DFT results

When HfZrSiGeO8 (I-4m2) is calculated with GGA-PBE (remark: doubtful: it includes the strain energy of another functional's geometry), the enthalpy of mixing ΔH_mix from the I-4m2 end members HfZrSi₂O₈ and HfZrGe₂O₈ is 6.164 meV per atom.